First-principles data

Calculations on Ag2TiSc in Pmma, orthorhombic with HSE06 hybrid DFT yield a calculated energy gap of 0.00 eV.
Calculations on MnLaBaO4 in I4mm, tetragonal with HSE06 hybrid DFT (remark: doubtful) yield a calculated energy gap of 0.73 eV.
Calculations on BaNaOH in P4/nmm, tetragonal with r2SCAN meta-GGA yield a formation enthalpy of -1.47 eV/atom.
With PET-OMat-S (machine-learned potential), we obtain for In3BN2P2 in Pm, monoclinic a formation enthalpy of -0.02 eV/atom.
With HSE06 hybrid DFT, we obtain for Al2PtCu in Cmmm, orthorhombic an average DOS within approximately ±0.2 eV of the Fermi level of 0.194 states/eV per atom, a Voigt–Reuss–Hill shear modulus of 53.97 GPa, an isotropic Young's modulus in the Voigt–Reuss–Hill (VRH) scheme of 145.8 GPa, a Poisson's ratio ν_H in the Hill approximation of 0.351, a longitudinal acoustic velocity (polycrystalline average) of 5.006 km/s and a polycrystalline shear wave velocity of 2.397 km/s.
Calculations on NbLaBa2O6 in C2/m, monoclinic (uniaxially strained by -1% along [100]) with r2SCAN meta-GGA (remark: without LO-TO splitting) yield a highest-frequency Γ mode without LO–TO splitting of 766 cm-1.
Calculations on Zn2FePd3 in P4/mmm, tetragonal (constrained to the Pd3FeCu2 lattice) with HSEsol yield a largest local spin magnetic moment μ_spin of 3.542 Bohr magnetons.
Calculations on Ni2W in Immm, orthorhombic ((001)-plane biaxial strain: +1%) with r²SCAN+rVV10 yield an average DOS within approximately ±0.2 eV of the Fermi level of 0.565 states/eV per atom, a mean Fermi velocity ⟨v_F⟩ of 4.431 10⁵ m/s, a strain-induced change in total energy of 3.953 meV atom⁻¹ and an average of the two in-plane principal stresses (tension taken as positive) of 5.204 GPa.
With r²SCAN+rVV10, we obtain for ordered In0.75Ga0.25Se0.75S0.25 in Cm, monoclinic (remark: doubtful: it includes the strain energy of another functional's geometry) a formation enthalpy of -0.67 eV/atom.
With PBEsol on HSE06 bands + SOC, we obtain for wurtzite ZnTe a 300 K electron mobility averaged over x, y and z of 1196 cm²/(V s), a basal-plane electron mobility at 300 K of 1121 cm²/(V s), a 300 K electron mobility along the crystallographic c-axis of 1345 cm²/(V s), an orientation-averaged mobility of holes at 300 K of 150.7 cm²/(V s), a basal-plane μ_p at 300 K of 180.3 cm²/(V s) and a μ_h along c at 300 K of 91.65 cm²/(V s). Experiment gives ZnTe (F-43m) a hole mobility of 100 cm²/(V s) (298 K). Experiment gives ZnTe (phase not stated) an electron mobility of 340 cm²/(V s) (298 K, measured on illuminated samples). Experiment gives ZnTe (sphalerite, F-43m) an electron mobility of 340 cm²/(V s) (298 K). Experiment gives ZnTe (zinc blende, F-43m) a hole mobility of 100 cm²/(V s) (approximate). Experiment gives ZnTe (zincblende, F-43m) an electron mobility of 340 cm²/(V s) (300 K).
Calculations on In2Al3As2Sb3 in R3m (-1.5% biaxial strain in the (0001) plane) with SevenNet-0 (machine-learned potential) yield a softest optical mode frequency at q = 0 (negative if unstable) of 29.92 cm-1.
With DFT (PBEsol), we obtain for CsRb2LaI6 in R3 an elastic constant C44 of 2.96 GPa, a Poisson's ratio ν_H in the Hill approximation of 0.380, a longitudinal acoustic velocity (polycrystalline average) of 1.753 km/s, a polycrystalline shear wave velocity of 0.771 km/s and an elastic Debye temperature θ_D of 68.53 K.
With DFT (PBEsol), we obtain for AlRe2 in I4/mmm, tetragonal a ρ_0 × λ (∥ c) of 13.55 10⁻¹⁶ Ω m².
With r2SCAN meta-GGA, we obtain for Al3Lu4N7 in R3m, rhombohedral an average volume per atom of 11.2 Å3/atom.
Calculations on SnTi2Se6 in P-3m1, trigonal with r²SCAN+rVV10+SOC yield an average volume per atom of 23.6 Å3/atom.
Calculations on SrCdCu4O6 in Pmm2 (+2.4% biaxial strain in the (001) plane) with r2SCAN meta-GGA yield an average volume per atom of 12.8 Å3/atom.
Calculations on AlHg2AgTe4 in I-42m, tetragonal with r²SCAN+rVV10 yield a calculated lowest direct bandgap of 0.541 eV.
Calculations on CoNi2Cs2S4 in Fmmm, orthorhombic with MACE-MPA-0 (machine-learned potential) (remark: doubtful: it relaxed to a cell whose proportions differ from the given one's by over 8%) yield an average volume per atom of 26.8 Å3/atom.
Calculations on AlAg2AsS4 in P1, triclinic ((001)-plane biaxial strain: +2.4%) with HISS (remark: doubtful: the cells may differ in a second way, such as a distortion that only some of them made, so their differences needn't come from the stated change) yield a calculated lowest direct bandgap of 3.380 eV, a strain-induced change in total energy of -1.344 meV atom⁻¹ and an average of the two in-plane principal stresses (tension taken as positive) of 0.082 GPa.
With DFT-LDA, we obtain for ordered Ba0.75Sr0.25 in P-6m2, hexagonal (remark: doubtful) a mean Fermi velocity ⟨v_F⟩ of 2.160 10⁵ m/s.
With r2SCAN meta-GGA, we obtain for SnGe2O6 in P-31m, trigonal a softest optical mode frequency at q = 0 (negative if unstable) of 174.3 cm-1, a relative permittivity ε_r (electronic contribution, averaged over directions) of 4.101 and a n_avg (long-wavelength limit, mean over directions) of 2.025.
Calculations on AlNi in C2/m, monoclinic with DFT (PBEsol) (remark: without LO-TO splitting) yield a highest-frequency Γ mode without LO–TO splitting of 391 cm-1.
Calculations on ordered PbCdS1.5Se0.5 in R-3m, rhombohedral with r2SCAN meta-GGA yield an average volume per atom of 24.0 Å3/atom.
Calculations on AuMgSr2 in Amm2, orthorhombic with DFT (PBEsol) yield an average volume per atom of 32.3 Å3/atom.